When GaAs (110) on BiFeO3 (11-20) is calculated with r²SCAN+rVV10, the work of separation is 1.39 J/m², the shortest distance across is 1.87 Å and the interface dipole is 0.127 eV.
We ran DFT-r2SCAN on C15 HfV2 in Fd-3m (no spin) and found that its energy of formation is 0.07 eV/atom.